{"compound": "Y4Co3Ga", "space_group": "Pmm2", "method": "AM05", "electronic DOS in a window of about ±0.4 eV centered on the Fermi energy [states/eV per atom]": 1.041, "spin polarization around the Fermi energy [%]": -15.49, "largest local magnetic moment (spin contribution) [Bohr magnetons]": 0.674}
{"compound": "AuCu2Ag4In2", "space_group": "Cm", "method": "DFT-r2SCAN", "mass per unit volume [g/cc]": 10.71, "average nearest-neighbor distance ⟨d_NN⟩ [Å]": 2.830, "length of lattice vector a [Å]": 9.206, "cell length b [Å]": 4.037, "lattice parameter c [Å]": 8.732, "β angle of the conventional unit cell [deg]": 109.8}
{"compound": "Hf2Pt3S7Se3", "space_group": "Cm", "system": "sheet, 2 layers", "method": "r²SCAN+rVV10", "electron effective mass [mₑ]": 0.48}
{"compound": "Al2NiPd6(001) slab", "space_group": "Fmmm", "system": "12.0 Å slab", "method": "DFT-PBEsol", "electronic DOS in a window of about ±0.2 eV centered on the Fermi energy [states/eV per atom]": 0.656}
{"compound": "potassium germanium chloride (KGeCl3)", "space_group": "P21/m", "system": "Sb at the Ge position, 1/6 substitution", "method": "B3LYP", "remark": "doubtful", "calculated largest E_g near the Fermi energy [eV]": 1.787}
{"compound": "CaBiS2Br", "space_group": "C2/m", "system": "(010) surface, 8.0 Å film", "method": "HSE12", "E_vac − E_VBM [eV]": 6.53}
{"compound": "RhCaP(001) slab", "space_group": "P213", "system": "6.1 Å slab", "method": "DFT-r2SCAN", "average nearest-neighbor distance ⟨d_NN⟩ [Å]": 2.405, "slab thickness d between the centres of the outermost atoms [Å]": 5.002, "shortest nearest-neighbor distance [Å]": 2.174}
{"compound": "TaSn3S2Se6", "space_group": "P2/m", "system": "sheet, 1 layer", "method": "rVV10", "ΔE_f [eV per atom]": -0.34}
{"compound": "beta-arsenic telluride", "space_group": "R-3m", "system": "isolated sheet, 1 layer thick", "method": "r²SCAN+D3(BJ)", "E_vac − E_CBM [eV]": 4.24}
{"compound": "K2BiSbS2Se2", "space_group": "Cm", "method": "DFT-PBEsol", "mean Bi–neighbor distance (6 nearest neighbors) [Å]": 2.884, "mean Sb–neighbor distance (6 nearest neighbors) [Å]": 2.841}
{"compound": "AuSn5P4", "space_group": "I4/mmm", "method": "DFT-PBEsol", "ΔE_f [eV per atom]": -0.09}
{"compound": "manganese(II) fluorosulfate (MnS2O6F2)", "space_group": "P-3", "system": "neutral O vacancy, supercell of 33 atoms", "method": "DD-r²SCANH", "calculated largest E_g near the Fermi energy [eV]": 8.966, "calculated energy separation between the highest filled and lowest empty states [eV]": 8.966, "total spin moment per cell [Bohr magnetons]": 15, "largest local magnetic moment (spin contribution) [Bohr magnetons]": 4.678}
{"compound": "manganese orthogermanate (Mn2GeO4)", "space_group": "Pbam", "system": "(010) surface plane, 13.9 Å slab", "method": "DFT-HSE06", "remark": "not the ground state", "E_vac − E_VBM [eV]": 5.12}
{"compound": "Sn2Si5Ge7", "space_group": "P1", "system": "P at the Ge position (site 2 of 7), 1/14 substitution", "method": "MACE-MPA-0 (machine-learned potential)", "energy of substitution [eV]": -0.37}
{"compound": "NiCu3", "space_group": "I4/mmm", "system": "(100) surface, 3.6 Å film", "method": "HISS", "calculated band gap [eV]": 0.00, "observed": "bulk Cu0.75Ni0.25 (alloy, Fm-3m): band gap 0 eV (metallic, no gap)"}
{"compound": "Mn2Sr2BaSi4O14", "space_group": "C2", "method": "DFT-PBEsol", "largest local magnetic moment (spin contribution) [Bohr magnetons]": 3.611}
{"compound": "Co2Cs4Se3SF2", "space_group": "Cm", "method": "DFT-PBEsol", "S-wave velocity of the polycrystalline material [km s⁻¹]": 2.143, "elastic Debye temperature θ_D [K]": 250.4}
{"compound": "BiMgRb", "space_group": "P4/nmm", "system": "Se at the Bi position, 1/8 substitution", "method": "DFT-r2SCAN", "length of lattice vector a [Å]": 4.967, "lattice parameter c [Å]": 8.777, "average nearest-neighbor distance at the 4-coordinate dopant site [Å]": 2.818, "ΔV_atom/V_atom [%]": 0.238}
{"compound": "Sc4PAsSb2", "space_group": "P2/m", "system": "Te at the As position, 1/4 substitution", "method": "DFT-PBEsol", "electronic DOS in a window of about ±0.4 eV centered on the Fermi energy [states/eV per atom]": 0.268}
{"compound": "TaMoSe4", "space_group": "Pm", "system": "sheet, 3 layers", "method": "r²SCAN+D3(BJ)-ATM+SOC", "electronic DOS in a window of about ±0.2 eV centered on the Fermi energy [states/eV per atom]": 0.486}
{"compound": "Ti3NbC2N2", "space_group": "Pm", "system": "Ta substituting for Nb (next to 4 C and 2 N), 1 in 4", "method": "DFT-PBEsol", "electronic DOS in a window of about ±0.4 eV centered on the Fermi energy [states/eV per atom]": 0.348}
{"compound": "RbH2OF(010) slab", "space_group": "Pnma", "system": "6.2 Å slab", "method": "DFT-r2SCAN", "calculated lowest direct bandgap [eV]": 5.907}
{"compound": "CuNi6Co", "space_group": "P4/mmm", "system": "neutral Cu-on-Ni antisite defect (next to 4 Co and 8 Ni), supercell of 32 atoms", "method": "DFT-r2SCAN", "electronic DOS in a window of about ±0.4 eV centered on the Fermi energy [states/eV per atom]": 0.989, "spin polarization around the Fermi energy [%]": -70.04, "total spin moment per cell [Bohr magnetons]": 22.82, "largest local magnetic moment (spin contribution) [Bohr magnetons]": 2.090}
{"compound": "CrBa3N3", "space_group": "P63/m", "system": "C at the N position, 1/12 substitution", "method": "DFT-r2SCAN", "length of lattice vector a [Å]": 8.331, "lattice parameter c [Å]": 5.466, "average distance from the dopant site to its nearest neighbor [Å]": 1.759, "ΔV_atom/V_atom [%]": 0.468}
{"compound": "In2Y6NO", "space_group": "Fm-3m", "method": "DFT-PBEsol", "Poisson's ratio (Hill)": 0.219}
{"compound": "AlRuBa2O6", "space_group": "R-3m", "system": "neutral Ru-on-Al antisite defect (site 2 of 2), 40 atoms per supercell, pure elements as reference", "method": "MACE-MPA-0 (machine-learned potential)", "remark": "not the ground state", "formation energy E_f [eV]": 4.77}
{"compound": "SnPb4S5(110) slab", "space_group": "I4/m", "system": "13.1 Å slab", "method": "DFT-HSE06", "E_vac − E_VBM [eV]": 4.71}
{"compound": "AlB2-type vanadium diboride", "system": "Te at the B position, with 2.08% tellurium", "method": "DFT-r2SCAN", "electronic DOS in a window of about ±0.4 eV centered on the Fermi energy [states/eV per atom]": 0.431}
{"compound": "Ga2CuPd3(101) slab", "space_group": "P4/mmm", "system": "11.7 Å slab", "method": "DFT-HSE06", "WF [eV]": 4.30}
{"compound": "Rh4MnLa2Ge3", "space_group": "P-4m2", "system": "neutral La vacancy, supercell of 30 atoms", "method": "DFT-r2SCAN", "remark": "not the ground state", "average outward displacement of the defect's nearest neighbors [Å]": -0.032, "maximum host-atom displacement [Å]": 0.172}
{"compound": "PtSn4S9Se", "space_group": "Cm", "system": "isolated sheet, 1 layer thick", "method": "optB86b-vdW", "remark": "doubtful", "E_vac − E_CBM [eV]": 5.09}
{"compound": "CoMoGe4(110) slab", "space_group": "Pmc21", "system": "9.5 Å slab", "method": "DFT-PBEsol", "electronic DOS in a window of about ±0.2 eV centered on the Fermi energy [states/eV per atom]": 0.513}